Simulation summary

| formula | theory | result |
|---|---|---|
| I41/amd ThCl4(001) on Fd-3m Si(100), fit 2 | r2SCAN+rVV10 | shortest film–substrate distance 2.25 angstrom; dipole potential step across the interface 0.326 eV |
| SiTe2(0001) on top of In2Ge2O7(010) | r2SCAN+rVV10 | shortest film–substrate distance 2.88 angstrom; dipole potential step across the interface -0.791 eV |
| Nb(110) on top of B6As(10-11), coincidence cell 3 | r2SCAN+rVV10 | shortest film–substrate distance 2.43 angstrom; dipole potential step across the interface -0.636 eV |
| TmTl(100) on top of AgIn5Se8(001), coincidence cell 2 | r2SCAN+rVV10 | shortest film–substrate distance 2.62 angstrom; dipole potential step across the interface -1.84 eV |
| Au(111) on top of SrBiO3(011) | r2SCAN+rVV10 | shortest film–substrate distance 2.23 angstrom; dipole potential step across the interface 1.64 eV |
| CoSi2(111) on top of TlAgTe(001) | r2SCAN+rVV10 | shortest film–substrate distance 2.53 angstrom; dipole potential step across the interface 0.923 eV |
| IrO2(100) on top of AlP(110) | r2SCAN+rVV10 | shortest film–substrate distance 1.68 angstrom; dipole potential step across the interface 0.771 eV |
| ThTe(100) on top of Cu3AsS4(010) | r2SCAN+rVV10 | shortest film–substrate distance 2.74 angstrom; dipole potential step across the interface -1.22 eV |
| Cu(110) on top of La2SiO5(100) | r2SCAN+rVV10 | shortest film–substrate distance 2.13 angstrom; dipole potential step across the interface 2.45 eV |
| YMg(100) on top of BaO(100), coincidence cell 2 | r2SCAN+rVV10 | shortest film–substrate distance 2.16 angstrom; dipole potential step across the interface 2.21 eV |
| BaSrTi2O6(100) [perovskite (110)] on top of Bi2Al4O9(010) | r2SCAN+rVV10 | shortest film–substrate distance 2.30 angstrom |
| Zr(0001) on top of Ca3SnO(110) | r2SCAN+rVV10 | shortest film–substrate distance 2.91 angstrom; dipole potential step across the interface 2.35 eV |